First-principles data

Cs2UTe3O12 [R-3m, no. 166] by r²SCAN → magnitude of the U spin magnetic moment with spin-orbit coupling 0.87 μ_B, total spin magnetization with SOC 1.06 μB per formula unit
OsBr3Cl [Cc, no. 9] by r²SCAN+rVV10 → magnitude of the Os spin magnetic moment with spin-orbit coupling 0.93 μ_B, magnitude of the Cl spin magnetic moment with spin-orbit coupling 0.15 μ_B
Zr3FeIr2 [Cmmm, no. 65] by r²SCAN → magnitude of the Zr spin magnetic moment with spin-orbit coupling 0.16 μ_B, magnitude of the Fe spin magnetic moment with spin-orbit coupling 2.02 μ_B, total spin magnetization with SOC 1.57 μB per formula unit
CsNaPaBr6 [P-31c, no. 163] by r²SCAN+rVV10 → magnitude of the Pa spin magnetic moment with spin-orbit coupling 0.90 μ_B, total spin magnetization with SOC 0.94 μB per formula unit
Np2PON [P3m1, no. 156] by r²SCAN → magnitude of the Np spin magnetic moment with spin-orbit coupling 2.49 μ_B, magnitude of the P spin magnetic moment with spin-orbit coupling 0.15 μ_B, magnitude of the N spin magnetic moment with spin-orbit coupling 0.18 μ_B, total spin magnetization with SOC 5.70 μB per formula unit
Rb2MgPa2Se6 [C2/m, no. 12] by r²SCAN+rVV10 → magnitude of the Pa spin magnetic moment with spin-orbit coupling 0.89 μ_B
YCo4Sb2 [P42/mnm] by r²SCAN → magnitude of the Co spin magnetic moment with spin-orbit coupling 1.68 μ_B, total spin magnetization with SOC 6.22 μB per formula unit
Tl2Pb2OsO6 [C2/m] by r²SCAN → magnitude of the Os spin magnetic moment with spin-orbit coupling 0.87 μ_B, total spin magnetization with SOC 1.87 μB per formula unit
Hf3Zr4Fe2 [P-1] by r²SCAN → magnitude of the Fe spin magnetic moment with spin-orbit coupling 1.62 μ_B
Na2BaUF8 [P1, no. 1] by r²SCAN+U → magnitude of the U spin magnetic moment with spin-orbit coupling 1.60 μ_B, total spin magnetization with SOC 1.89 μB per formula unit
Na2NpTeO7 [Ama2] by r²SCAN → magnitude of the Np spin magnetic moment with spin-orbit coupling 0.79 μ_B
KLiPa2S5 [I4/mcm, no. 140] by r²SCAN → magnitude of the Pa spin magnetic moment with spin-orbit coupling 0.72 μ_B, total spin magnetization with SOC 1.87 μB per formula unit
TiCoRhIr [Pmmm, no. 47] by r²SCAN → magnitude of the Co spin magnetic moment with spin-orbit coupling 1.66 μ_B, magnitude of the Ir spin magnetic moment with spin-orbit coupling 0.17 μ_B
PuMg2Bi2 [P-3m1, no. 164] by r²SCAN+rVV10 → magnitude of the Pu spin magnetic moment with spin-orbit coupling 5.31 μ_B, total spin magnetization with SOC 5.87 μB per formula unit
KBa2USe5 [Immm, no. 71] by r²SCAN+rVV10 → magnitude of the U spin magnetic moment with spin-orbit coupling 1.17 μ_B
Rb2UBr5F [Cm, no. 8] by r²SCAN+U → magnitude of the U spin magnetic moment with spin-orbit coupling 1.50 μ_B, total spin magnetization with SOC 1.89 μB per formula unit